Calculated properties

formula; method; result
Nb₅Se₄ (110) on a BeSe (110) substrate; r2SCAN+rVV10; "shortest film–substrate distance 2.56 angstrom; interface dipole potential step ΔV -0.286 eV"
Ti₃Al (0001) on a ScAlN₂ (100) [wurtzite (11-20)] substrate; r2SCAN+rVV10; "shortest film–substrate distance 2.21 angstrom; interface dipole potential step ΔV 0.393 eV"
P3121 GeO2(10-10) on Pnma YScO3(110); r2SCAN+rVV10; shortest film–substrate distance 1.78 angstrom
FeCo (110) on a GdScO₃ (001) substrate; r2SCAN+rVV10; "shortest film–substrate distance 1.88 angstrom; interface dipole potential step ΔV 1.44 eV"
I4/mmm Pt2Si(112) on Pm-3m BaSnO3(100); r2SCAN+rVV10; "shortest film–substrate distance 1.77 angstrom; interface dipole potential step ΔV 0.739 eV"
Cu₃Sn (021) on a GdInO₃ (112̄0) substrate; r2SCAN+rVV10; "shortest film–substrate distance 2.01 angstrom; interface dipole potential step ΔV 0.972 eV"
Fm-3m Ir(100) on Pnma SrZrO3(010); r2SCAN+rVV10; "shortest film–substrate distance 2.08 angstrom; interface dipole potential step ΔV 1.94 eV"
In (110) on a Rb₂PtC₂ (101̄0) substrate; r2SCAN+rVV10; "shortest film–substrate distance 2.72 angstrom; interface dipole potential step ΔV 2.44 eV"
Al (110) on a SnSe (100) (Pnma) substrate; r2SCAN+rVV10; "shortest film–substrate distance 2.63 angstrom; interface dipole potential step ΔV 0.267 eV"
TaC (100) on a ZnO (101̄0) substrate; r2SCAN+rVV10; "shortest film–substrate distance 2.16 angstrom; interface dipole potential step ΔV -0.786 eV"
Fm-3m TiN(100) on Fm-3m CaSe(100), fit 2; r2SCAN+rVV10; "shortest film–substrate distance 2.64 angstrom; interface dipole potential step ΔV 0.0688 eV"
HfSiS (001) on a MgCl₂ (0001) substrate; r2SCAN+rVV10; "shortest film–substrate distance 3.46 angstrom; interface dipole potential step ΔV 0.0767 eV"